First-principles data

Calculations on HfZr2TiReOs3 (P4mm) with DFT (PBEsol) yield a theoretical density of 14.73 g/cc, an E_hull (compound itself excluded from the hull) of 49 meV atom⁻¹ and a DOS(EF) of 0.51 per eV per atom. Calculations on monoclinic Ca₃As₂O₈ (P2₁/c, monoclinic) with DFT (r2SCAN) yield a theoretical density of 3.61 g/cc, an E_hull (compound itself excluded from the hull) of 17 meV atom⁻¹ and a cohesive energy (E_coh) of 5.12 eV per atom. Experiment gives Ca3As2O8 (phase not stated) a density of 3.62 g/cm³ (298 K, amorphous powder). With DFT (r2SCAN), we obtain for tetragonal Cs₈Sb (I4/m, tetragonal) a theoretical density of 2.17 g/cc, an E_hull (compound itself excluded from the hull) of 72 meV atom⁻¹, a cohesive energy (E_coh) of 1.05 eV per atom and a DOS(EF) of 0.71 per eV per atom. Calculations on CuZnO2 (P42/mmc) with r2SCAN+U yield a theoretical density of 5.89 g/cc and an E_hull (compound itself excluded from the hull) of 45 meV atom⁻¹. Calculations on PdTe2 (R-3m) with optB86b-vdW yield a theoretical density of 7.68 g/cc, an E_hull (compound itself excluded from the hull) of 73 meV atom⁻¹ and a DOS(EF) of 0.52 per eV per atom. Measurements on PdTe2 (CdI2 type, P-3m1) find a density of 8.29 g/cm³ (polycrystal). Calculations on tetragonal Ni₄TiH (P4/m, tetragonal) with DFT (r2SCAN) yield a theoretical density of 8.10 g/cc, an E_hull (compound itself excluded from the hull) of 57 meV atom⁻¹, a cohesive energy (E_coh) of 4.53 eV per atom and a DOS(EF) of 0.11 per eV per atom. With DFT (r2SCAN), we obtain for Mg24Bi8N7 (Pm-3m) a theoretical density of 5.65 g/cc, an E_hull (compound itself excluded from the hull) of 22 meV atom⁻¹, a cohesive energy (E_coh) of 2.95 eV per atom and a DOS(EF) of 0.11 per eV per atom. Calculations on orthorhombic MnCaSiS₄ (I222, orthorhombic) with DFT (r2SCAN) yield a theoretical density of 2.67 g/cc, an E_hull (compound itself excluded from the hull) of 58 meV atom⁻¹ and a cohesive energy (E_coh) of 4.43 eV per atom.